Calculated properties

Compound, Space group, Method, Remark, Alloy formation enthalpy from the Cm parent compounds In2AlGaSe4 and In2AlGaTe4 [meV atom⁻¹]
In2AlGaTe2Se2, P1, r2SCANh, doubtful: it includes the strain energy of another functional's geometry, 5.111
In2AlGaTe3Se, Cm, MS0, doubtful: it includes the strain energy of another functional's geometry, -1.652